Within PBE0-D3(BJ), the gas-phase reaction B(NEt2)3 → B(NEt2)2 + NEt2 (remark: not checked against measurements) is found to have a ΔH_diss(298 K) of the bond of 427.7 kJ/mol and a reaction entropy ΔSr (298 K, 1 bar) of 230 J/(mol K).
Within r2SCAN-D4//PBE0-D3(BJ), the gas-phase reaction Ga(OAc)3 → Ga(OAc)2 + OAc (remark: not checked against measurements) is found to have a ΔH_diss(298 K) of the bond of 412.6 kJ/mol.
the gas-phase reaction Te(vinyl)Cl → TeCl + vinyl was studied in r2SCAN-D4//PBE0-D3(BJ) (remark: not checked against measurements; spin-orbit coupling is treated only roughly), where its ΔH_diss(298 K) of the bond equals 239.6 kJ/mol.
the gas-phase reaction SiF3(Me-amd) → SiF3 + Me-amd (Me-amd: N,N'-dimethylacetamidinato) was studied in r2SCAN-D4//PBE0-D3(BJ) (remark: not checked against measurements), where its ΔH_diss(298 K) of the bond equals 427.4 kJ/mol.
Within ωB97M-V//PBE0-D3(BJ), the gas-phase reaction GaH2(tBu) → GaH2 + tBu (remark: not checked against measurements) is found to have a ΔH_diss(298 K) of the bond of 264.4 kJ/mol, a free energy change ΔG for the reaction at 298 K, 1 bar of 217 kJ/mol, a free energy change ΔG for the reaction at 500 K, 1 bar of 184 kJ/mol and a free energy change ΔG for the reaction at 700 K, 1 bar of 152 kJ/mol.
Within ωB97M-V//PBE0-D3(BJ), the gas-phase reaction Cr(C2H4)(CO)5 → Cr(C2H4)(CO)4 + CO (remark: this method missed its lab check) is found to have a ΔH_diss(298 K) of the bond of 129.6 kJ/mol, a free energy change ΔG for the reaction at 298 K, 1 bar of 81 kJ/mol, a free energy change ΔG for the reaction at 500 K, 1 bar of 47 kJ/mol and a free energy change ΔG for the reaction at 700 K, 1 bar of 13 kJ/mol.
the gas-phase reaction SiMe3(NC4H8) → SiMe2(NC4H8) + Me (NC4H8: pyrrolidino) was studied in ωB97M-V//PBE0-D3(BJ), where its ΔH_diss(298 K) of the bond equals 387.8 kJ/mol, its free energy change ΔG for the reaction at 298 K, 1 bar equals 339 kJ/mol, its free energy change ΔG for the reaction at 500 K, 1 bar equals 305 kJ/mol and its free energy change ΔG for the reaction at 700 K, 1 bar equals 272 kJ/mol.
the gas-phase reaction SiCl2(OMe2) → SiCl2 + Me2O was studied in ωB97M(2)//PBE0-D3(BJ) (remark: not checked against measurements), where its ΔH_diss(298 K) of the bond equals 65.8 kJ/mol.